| formula | case | theory | remark | initial-state O 1s binding-energy shift (relative to its element's mean in the defect-free film) [eV] | initial-state O 1s binding-energy shift (relative to the same atom without the defect) [eV] |
|---|---|---|---|---|---|
| amorphous Ga-Zn oxide (Ga:Zn = 1:5) | O atom (bonded to 1 Ga and 3 Zn; to 1 Ga and 2 Zn without the defect; 3.61 Å from the defect) at interstitial H (charge -1; as a hydroxyl; nearest metals Zn at 2.4 Å, Zn at 2.5 Å, Zn at 2.5 Å, Zn at 2.6 Å and Ga at 2.8 Å) | r2SCAN | not checked against measurements; a learned potential made the glass; metals trap two of the electrons, and in HSE06 such forms are almost never as stable as charge +1; includes a lasting rearrangement of the glass; without the cell's charged background, about 0.2 eV higher per unit of positive charge; with the core hole its sign may differ | -0.35 | -0.03 |
| amorphous In-Ga-Zn oxide (In:Ga:Zn = 1:3:2) | O atom (bonded to 3 Ga; 3.63 Å from the defect) at interstitial H (charge -1; as a hydroxyl; nearest metals Ga at 2.4 Å, Zn at 2.5 Å, In at 2.6 Å, Zn at 2.8 Å and Zn at 2.8 Å) | r2SCAN | not checked against measurements; a learned potential made the glass; metals trap two of the electrons, and in HSE06 such forms are almost never as stable as charge +1; without the cell's charged background, about 0.2 eV higher per unit of positive charge; with the core hole its sign may differ | -0.09 | 0.02 |
| amorphous multicomponent oxide with In, Ga and Zn cations in a mole ratio of 4:1:1 | O atom (bonded to 3 In; 2.79 Å from the defect) at an O vacancy (charge +2; the missing O was bonded to 4 In; nearest metals In at 2.0 Å, In at 2.6 Å, In at 2.6 Å, In at 2.7 Å and In at 3.6 Å) | r2SCAN | not checked against measurements; a learned potential made the glass; includes a lasting rearrangement of the glass; without the cell's charged background, about 0.2 eV higher per unit of positive charge; with the core hole its sign may differ | -0.28 | 0.13 |
| gallium zinc oxide (amorphous, 1 Ga per 1 Zn) | O atom (bonded to 2 Ga and 2 Zn; 3.50 Å from the defect) at interstitial H (charge -1; as a hydroxyl; nearest metals Zn at 2.3 Å, Zn at 2.5 Å, Zn at 2.6 Å, Zn at 2.6 Å and Ga at 2.8 Å) | r2SCAN | not checked against measurements; a learned potential made the glass; metals trap two of the electrons; without the cell's charged background, about 0.2 eV higher per unit of positive charge; with the core hole its sign may differ | -0.57 | 0.17 |